## InGaBAs3 [P3m1], (11-20) surface, 5.8 Å film
PBEsol results
average nearest-neighbor distance: 2.254 Å
film thickness t from the outermost nuclear positions: 4.953 Å
min. internuclear distance: 1.778 Å